Simulation summary

compound  symmetry  case  functional  remark  E_f [eV atom⁻¹]  measured
cubic calcium hexaboride  Pm-3m, #221  -  GGA-PBE  -  -0.41  formation enthalpy -28.6 kcal/mol, or -0.177 eV/atom (298 K)
Sn4Ge4Te9S3  P1  -  rVV10  -  -0.19  -
ZrHfS2TeSe  -  2D slab  SevenNet-0 (machine-learned potential)  -  -1.32  -
monoclinic TiHfSe4  C2/m, #12  -  r²SCAN  doubtful: it includes the strain energy of another functional's geometry  -1.41  -